{"formula": "OH-terminated α-cristobalite SiO2(101) with 4.9 single Si-OH groups per nm²", "case": "band of the O-H stretch of OH bonded to Si (one mode per cell) at the reacting site after the step O-HfI3* + H2S → O-HfI2(SH)* + HI (earlier: HfI4 binds at O-H and loses I as HI), computational cell 1.6 nm² in area", "xc": "PBEsol", "remark": "such values missed their lab check in r2SCAN+rVV10; the product may have lower forms", "harmonic vibrational wavenumber ν̃ [cm^-1]": 3619}